Compound & Space group & System & Method & Remark & Result \\
\hline
Zn4Te2SeS & P-42m & - & PBE+D3 & - & hole mass (harmonic mean over directions) 0.220 m_e \\
InGaSeTe & Cm & 2D sheet, 1L & PBE+D3(BJ) & - & hole mass (harmonic mean over directions) 0.225 m_e \\
BiInSe3 & R3m & sheet, 3 layers & PBE+D3(BJ) & - & hole mass (harmonic mean over directions) 0.549 m_e \\
MgCdSnGeO$_{6}$ & R3 & - & RPBE & - & hole mass (harmonic mean over directions) 2.865 m_e; energy of mixing from MgCdSn2O6 and MgCdGe2O6 in the R3 structure 9.107 meV/atom \\
B$_{2}$CSe & R3m & 2D sheet, 1L & PBE & - & hole mass (harmonic mean over directions) 0.253 m_e \\
GeBi$_{2}$Se$_{2}$Te$_{2}$ & R3m & - & rev-vdW-DF2 & - & hole mass (harmonic mean over directions) 0.234 m_e \\
YTaO$_{4}$ & I$\bar{4}$m2 & - & PBEsol & - & hole mass (harmonic mean over directions) 2.918 m_e \\
SnGeSi4O12 & C2 & - & PBEsol & doubtful & hole mass (harmonic mean over directions) 3.175 m_e \\
K4I2BrCl & I4/mmm & - & PBEsol & - & hole mass (harmonic mean over directions) 0.684 m_e; shear modulus (Hill average) 8.45 GPa; Young's modulus (Hill average) 21.68 GPa; highest zone-centre vibration of the computed cell 132.9 cm⁻¹; Poisson's ratio (Hill average) 0.282; longitudinal speed of sound in a polycrystal 2.925 km/s \\
Sc$_{2}$YInO$_{6}$ & R3 & - & PBE & doubtful & hole mass (harmonic mean over directions) 1.768 m_e \\
ScInAlN$_{3}$ & P3m1 & - & PBE & doubtful & hole mass (harmonic mean over directions) 0.693 m_e \\
Ca$_{2}$WMoO$_{8}$ & I$\bar{4}$ & - & r²SCAN & - & hole mass (harmonic mean over directions) 2.232 m_e \\
WSeTe & P6$_{3}$mc & 2D sheet, 2 monolayers & LDA & doubtful & hole mass (harmonic mean over directions) 0.545 m_e \\
Bi2TeSSe & Pm & - & optB88-vdW & doubtful & hole mass (harmonic mean over directions) 0.205 m_e \\
LuSi$_{2}$NbO$_{8}$ & I$\bar{4}$m2 & - & WC & - & hole mass (harmonic mean over directions) 2.810 m_e \\
Al$_{4}$As$_{3}$P & P$\bar{4}$3m & - & PBEsol & - & hole mass (harmonic mean over directions) 0.254 m_e; shear modulus (Hill average) 41.13 GPa; Young's modulus (Hill average) 104.5 GPa; highest zone-centre vibration of the computed cell 395.7 cm⁻¹; energy of mixing from AlP and AlAs in the F-43m structure 5.167 meV/atom; Poisson's ratio (Hill average) 0.271 \\
Mg$_{5}$Zn$_{2}$O$_{7}$ & C2/m & - & PBE & - & hole mass (harmonic mean over directions) 1.587 m_e \\
In$_{2}$Sb$_{2}$SeTe$_{5}$ & Cm & - & PBE & - & hole mass (harmonic mean over directions) 0.420 m_e \\
CsK3I2Br2 & I4/mmm & - & PBE & doubtful & hole mass (harmonic mean over directions) 1.095 m_e \\
SnPtS$_{2}$Se$_{2}$ & Pm & 2D sheet, 1L & LDA & - & hole mass (harmonic mean over directions) 0.389 m_e \\
Rb$_{2}$CdI$_{2}$Cl$_{2}$ & I4/mmm & - & MS2 & doubtful & hole mass (harmonic mean over directions) 3.038 m_e \\
TiSi$_{3}$C$_{4}$ & P3m1 & - & r²SCAN+rVV10 & - & hole mass (harmonic mean over directions) 0.688 m_e \\
Sr$_{4}$SeS$_{3}$ & Pm$\bar{3}$m & - & r²SCAN+D3(BJ) & - & hole mass (harmonic mean over directions) 0.519 m_e; shear modulus (Hill average) 34.99 GPa; Young's modulus (Hill average) 85.86 GPa; highest zone-centre vibration of the computed cell 211.6 cm⁻¹; energy of mixing from SrSe and SrS in the Fm-3m structure 11.07 meV/atom; Poisson's ratio (Hill average) 0.227 \\
Al8P4Sb3As & R3m & - & PBE & - & hole mass (harmonic mean over directions) 0.238 m_e \\
γ-GaSe & - & 2D sheet, 1L & rev-vdW-DF2 & - & hole mass (harmonic mean over directions) 2.825 m_e \\
ScInSiGeO$_{7}$ & P1 & - & r²SCAN & - & hole mass (harmonic mean over directions) 2.133 m_e \\
SnGe$_{2}$O$_{6}$ & C2 & - & WC & - & hole mass (harmonic mean over directions) 1.994 m_e \\
ScInAl$_{2}$O$_{6}$ & R3 & - & PBEsol & doubtful & hole mass (harmonic mean over directions) 1.993 m_e \\
CdInGaSe$_{4}$ & I$\bar{4}$ & - & PBEsol & - & hole mass (harmonic mean over directions) 0.242 m_e; shear modulus (Hill average) 18.54 GPa; Young's modulus (Hill average) 47.01 GPa; elastic constant C11 48.55 GPa; elastic constant C12 27.05 GPa; elastic constant C13 25.93 GPa \\
Na$_{3}$LiAl$_{4}$O$_{8}$ & C2 & - & PBE & - & hole mass (harmonic mean over directions) 2.571 m_e; energy of mixing from LiAlO2 and NaAlO2 in the P41212 structure 17.09 meV/atom \\
Rb$_{2}$O$_{6}$IBr & R3m & - & PBEsol & - & hole mass (harmonic mean over directions) 1.319 m_e; shear modulus (Hill average) 14.60 GPa; Young's modulus (Hill average) 35.72 GPa; elastic constant C11 46.23 GPa; elastic constant C12 13.62 GPa; elastic constant C13 12.36 GPa \\
Ga$_{2}$TeSe & P6$_{3}$mc & 2D sheet, 1L & r²SCAN+D3(BJ) & - & hole mass (harmonic mean over directions) 0.204 m_e \\